DFT results

We ran PBEsol ΔSCF on r2SCAN+rVV10 geometries on a Xe atom (no bond to the surface) of reacted XeF2 (split into Xe (with no bond to the surface) and 2 × F (on Al)) on amorphous Al₂O₃ surface with OH at an areal density of 7.2 nm⁻² (coverage 0.90 × 10¹⁴ cm⁻²) (remark: not checked against measurements; one small patch, and a learned potential made the glass; the surface is metastable, as it has a lower form; other products may be lower) and found that its core-level Xe 3d5/2 binding-energy shift (relative to Xe bonded to 2 F in gaseous XeF2) is -3.85 eV. We ran HSE06 on the point defect Cᵢ in orthorhombic ZrO₂ (space group Pca2₁, #29) (remark: a lower state may be missing; a charge may not be stable; the host's gap may be too narrow; this method missed its lab check) and found that its transition level above valence band (0/-1) is 3.50 eV, its transition level below conduction band (0/-1) is 2.02 eV, its transition level above valence band (-1/-2) is 3.56 eV and its transition level below conduction band (-1/-2) is 1.97 eV. We ran TASK on r2SCAN geometries on the I2 stacking fault on (0001) in hexagonal GaP (space group P6₃mc, #186) (periodic images 51 Å apart) (remark: not checked against measurements) and found that its calculated band gap without the fault is 2.332 eV. We ran r2SCAN on interstitial O in Ni3Al (space group Pm-3m) (most stable site, O next to 4 Ni and 2 Al) (remark: run without spin, though r2SCAN would give the crystal moments) and found that its shortest O-Ni distance is 1.91 Å, its shortest O-Al distance is 1.91 Å and its distance of O from the nearest ideal Ni site is 1.76 Å. We ran r2SCAN-D4//ωB97X-D3(BJ) on the gas-phase dissociative ionization e⁻ + Hf(iPr)Cl3 → HfCl3⁺ + iPr + 2 e⁻ (remark: not checked against measurements) and found that its thermochemical threshold energy at 0 K is 10.59 eV. We ran r2SCAN on heavily magnesium-doped GaN (P63mc, 2.78% of the gallium replaced, 1.2×10²¹ dopant atoms/cm³) (neutral dopants arranged periodically, fixed undoped r2SCAN cell, without spin-orbit interaction) (remark: not checked against measurements) and found that its Fermi level below the valence band edge (undoped host with as many holes in jellium) is 0.159 eV. We ran transition-state theory on r2SCAN-D4//PBE0-D3(BJ) on the gas-phase reaction TaMe5 + NH3 → TaMe4(NH2) + CH4 (remark: not checked against measurements; the barrier from the reactants' complex may be much higher) and found that its log10 of the rate per molecule in s⁻¹ under 100 Pa of the co-reactant (200 °C) is -1.3, its log10 of the rate per molecule in s⁻¹ under 100 Pa of the co-reactant (300 °C) is -0.7 and its log10 of the rate per molecule in s⁻¹ under 100 Pa of the co-reactant (400 °C) is -0.2. When an O atom (bonded to 1 In, 1 Ga and 2 Zn; 3.43 Å from the defect) at an O vacancy holding one H (charge -1; as H on metal; the missing O was bonded to 1 Ga and 2 Zn; nearest metals Zn at 1.3 Å, Zn at 1.6 Å, Ga at 1.7 Å, In at 3.1 Å and Zn at 3.5 Å) in low-density non-crystalline InGaZnO₄ (mass density 5.24 g/cm³) is calculated with r2SCAN (remark: not checked against measurements; a learned potential made the glass; metals trap two of the electrons, and in HSE06 such forms are almost never as stable as charge +1; without the cell's charged background, about 0.2 eV higher per unit of positive charge; with the core hole its sign may differ), the initial-state O 1s binding-energy shift (relative to its element's mean in the defect-free film) is 0.14 eV and the initial-state O 1s binding-energy shift (relative to the same atom without the defect) is 0.12 eV. We ran scalar-relativistic LDA on an isolated pair of neutral K and Ta atoms (lowest electronic state found, relative to the separate atoms) (remark: not checked against measurements; lacks spin-orbit coupling, which matters here) and found that its interaction energy (1 Å apart) is 139.7 eV, its interaction energy (1.1 Å apart) is 90.60 eV, its interaction energy (1.2 Å apart) is 59.66 eV, its interaction energy (1.3 Å apart) is 39.32 eV, its interaction energy (1.4 Å apart) is 25.88 eV and its interaction energy (1.5 Å apart) is 16.91 eV. When Au on C's site in 4H-SiC (space group P63mc) (4H polytype, hexagonal (h) C site, charge +1, no free-carrier scattering, 1e20 defects/cm³, averaged over directions) is calculated with HSE06 (partly with r2SCAN force constants) + T-matrix and Boltzmann transport (remark: the same calculation in r2SCAN missed its lab check on dopants that give free carriers; from a small supercell, whose images affect the defect strongly), the lattice thermal conductivity at 300 K (with only the defect's mass change) is 135 W/(m K). We ran PBE0-D3(BJ) on gaseous TaCl3(NMe2)2 and found that its dipole moment is 3.96 D, its HOMO energy is -7.17 eV, its calculated HOMO-LUMO gap is 4.91 eV, its zero-point energy is 441.1 kJ/mol, its standard entropy at 298 K is 533 J/(mol K) and its harmonic wavenumber of the strongest infrared band is 985 cm-1. We ran r2SCAN+rVV10 with PBEsol's Born charges and ε∞ on SrTiO₃ (perovskite, 4 f.u. cell, 1 Ba in place of Sr) ((001) film coherently strained by -1% in plane, P4mm, pseudocubic frame with a ≤ b, monodomain at 0 K and fixed strain) (remark: this method missed its lab check; for one orientation of the dopants; the cell is polar, so this may be a frozen ferroelectric's response; omits the quantum motion that keeps real SrTiO3 non-polar) and found that its permittivity between fields of ±1 MV/cm (normal to the film) is 61.5, its polarization induced by 1 MV/cm (normal to the film, in the stiffer sense) is 4.27 μC/cm² and its energy density stored at 1 MV/cm (normal to the film, in the stiffer sense) is 2.03 J/cm³. We ran transition-state theory on optB88-vdW//r2SCAN+rVV10 on the reaction O-H* + HfCl4 → O-HfCl3* + HCl at a full inhibitor layer of bis(dimethylamino)dimethylsilane (bound by SiMe2(NMe2)2 + H* → SiC4H12N* + C2H7N; 3.1 per nm²), less one molecule per cell, on amorphous Ta2O5 with 4.7 OH per nm² (1.27 nm² cell, gas at 10 Pa) (remark: not checked against measurements; one patch of a glass that a learned potential made; other bonds change too; the slab has a lower form; with estimated vibrations) and found that its log10 of the reaction probability per collision (250 °C) is -0.8. We ran detailed balance with unit sticking on RPBE//rev-vdW-DF2 on the SiCl₂ adsorbate on a Ni/Si-terminated NiSi(010) slab (bulk axes b < a < c) (remark: the same calculation in rev-vdW-DF2 missed its lab check on binding energies) and found that its log10 of the desorption rate constant in s⁻¹ (200 °C) is -2.1, its log10 of the desorption rate constant in s⁻¹ (300 °C) is 1.2 and its log10 of the desorption rate constant in s⁻¹ (400 °C) is 3.5. We ran r2SCAN+rVV10 on free-standing monolayer WSe2 (2H) under 2% biaxial tension (remark: such values missed their lab check) and found that its valence band maximum relative to the vacuum level is -5.44 eV. We ran PBEsol on the band of the N-H stretch of weakly hydrogen-bonded NH bonded to three Al (one mode per cell) at the reacting site after the step N-H* + HfCl4 → N-HfCl3* + HCl on AlN(10-10), with one NH2 on each top Al and one H on each top N (0.9 nm² cell) (remark: not checked against measurements; the product may have lower forms) and found that its infrared intensity (per cell, field normal to the surface) is 48 km/mol.